Calculated properties

1. Bi₆Y₅La in C2/m, Te(Bi) center (site 2 of 2), 1 out of 18: DFT-r2SCAN substitution energy -1.2 eV
2. RbAgC2 in P4/mmm, (110) surface, 15.8 Å film: DFT-HSE06 mean distance to the nearest neighbour 1.938 Å, distance between the film's outermost nuclei 12.88 Å, shortest distance between two atoms 1.237 Å
3. NaSO4 in P-1, (001) surface, 5.8 Å film: SOGGA electron affinity 2.5 eV
4. Ag₃BaSb₂ in P1̄, V(Sb)[0] center (5-fold site), relative to the pure elements, supercell of 24 atoms: MACE-MPA-0 (machine-learned potential) formation energy 1.1 eV
5. KBaSb in P31m, neutral Ba vacancy, 27-atom cell, from the pure elements: DFT-PBEsol formation energy 2.7 eV
6. VCo₂Si₂ in I4/mmm: DFT-HSE06 calculated band gap 0.0 eV
7. Zr₃Hf₃CN₃ in Cm, Hf-site vanadium (next to 3 N), 1 out of 9: DFT-PBEsol substitution energy 1.2 eV
8. ordered ReSe₀.₅Te₁.₅ in P1̄: r2SCAN+rVV10 calculated smallest direct gap 0.961 eV
9. Al₃CrLa₂ in P6₃/mmc: DFT-r2SCAN net magnetic moment 0.6 μB/atom
10. LaYFe2CGe2 in Cm: DFT-PBEsol (remark: without LO-TO splitting) highest zone-center phonon frequency 858 cm-1
11. WTl₂Br₆ in I4/m: PET-OMAD-S (machine-learned potential) (remark: without LO-TO splitting) highest zone-center phonon frequency 215 cm-1
12. tetragonal strontium titanate, Nb(Ti) center, 1 out of 8: DFT-r2SCAN (remark: doubtful) net spin moment of the cell 0.477 μB, largest spin moment on one atom 0.073 μB
13. BiMgBaH in P3m1, V(Bi)[0] center, supercell of 32 atoms: DFT-r2SCAN (remark: doubtful) net spin moment of the cell 1 μB
14. Mo₂VTiN₄ in P2/m: DFT-r2SCAN density of states within about 0.4 eV of the Fermi level 0.414 states/eV per atom
15. Zr2InSn in P4/mmm, Tl substituting for In, 1 in 8: PET-OMat-S (machine-learned potential) substitution energy 0.5 eV
16. Ag₂Ni₃Co₅ in P3m1: r2SCAN+rVV10 density of states within about 0.4 eV of the Fermi level 0.764 states/eV per atom, spin polarisation near the Fermi level -64.37 %, largest spin moment on one atom 1.941 μB
17. ZnGa8Al2 in Cmmm, Pb substituting for Al, 1 in 6: DFT-PBEsol (remark: doubtful: the cells may differ in a second way, such as a distortion that only some of them made, so their differences needn't come from the stated change) density of states within about 0.4 eV of the Fermi level 0.362 states/eV per atom
18. Ta3Nb3W2C4 in P3m1, Pb substituting for Ta (site 2 of 3), 1 in 12: DFT-r2SCAN density of states within about 0.4 eV of the Fermi level 0.353 states/eV per atom
19. ordered Mg₀.₅Cd₀.₂₅Zn₀.₂₅Se in P3m1, Al(Cd) center, 1 out of 4: DFT (LDA) (remark: doubtful: it includes the strain energy of another functional's geometry) substitution energy 0.3 eV
20. NiRhCaSi₂ in I4̄m2, Oᵢ[0] center, supercell of 25 atoms: DFT-r2SCAN largest shift of a host atom 0.315 Å
21. HfSr₂Te₄ in Pbam: PET-OMAD-S (machine-learned potential) lowest optical phonon at the zone centre (negative if imaginary) 19.40 cm⁻¹
22. H-type lanthanum disilicate, V(Si)[0] center (site 1 of 4), supercell of 44 atoms: DFT-PBEsol net spin moment of the cell 2 μB, largest spin moment on one atom 0.605 μB
23. RhTa₈ in I4/mmm: DFT-PBEsol volume 17 Å³/atom
24. MoHfGe in Pnma, (100) face, slab thickness = 7.0 Å: DFT-PBEsol surface energy 2.9 J/m2
25. orthorhombic MgSiN2 in Pna21, Sr substituting for Mg, 1 in 8: r2SCAN+rVV10 (remark: doubtful: the cell isn't fully relaxed) calculated widest gap near the Fermi level 4.169 eV, calculated gap between filled and empty levels 4.169 eV; vs measured: undoped MgSiN2 (Pna21): band gap = 5.6 eV (X-ray emission and absorption)
26. PbCoIrO₆ in P312, Coᵢ[0] center, supercell of 27 atoms: r2SCAN+rVV10 (remark: doubtful: the cells may be in different spin or electronic states, so their differences needn't come from the stated change) density of states within about 0.4 eV of the Fermi level 0.341 states/eV per atom
27. Pt₂SnO₆, V(O)[0] center (next to 3 Pt) in a sheet, relative to the pure elements, supercell of 27 atoms: DFT-HSE06 formation energy 2.4 eV
28. ZrWSi, (001) film, about 8 Å thick (on the ordered crystal's own axes), with Ti for the outermost Zr: MS1 work function 4.4 eV
29. GaCo₃Sc₂ in R3̄m, V(Ga)[0] center, supercell of 24 atoms: DFT-r2SCAN density of states within about 0.4 eV of the Fermi level 0.792 states/eV per atom, spin polarisation near the Fermi level -29.20 %, net spin moment of the cell 12.21 μB, largest spin moment on one atom 1.574 μB
30. Y2PtIn in P4/mmm, (110) surface, 12.5 Å film: rMS-RPBEl (remark: doubtful: it includes the strain energy of another functional's geometry) surface energy 0.9 J/m2
31. Hf₅C₄N in Immm, (010) face, slab thickness = 6.9 Å: DFT-r2SCAN density of states within about 0.2 eV of the Fermi level 0.159 states/eV per atom
32. Mo₅V₄ in C2/m, (110) face, slab thickness = 11.2 Å: DFT-PBEsol density of states within about 0.2 eV of the Fermi level 0.842 states/eV per atom